Computed values

Task: estimate the HSE06 on r2SCAN geometries result for an In atom (bonded to 6 O at 2.13 to 2.36 Å) in amorphous InGaZnO4 quenched at 270 K/ps (quenched structure 7, no defects) (remark: such values missed their lab check, which had only other elements; a learned potential made the glass).
Answer: ¹¹⁵In nuclear quadrupole coupling constant (C_Q) -209 MHz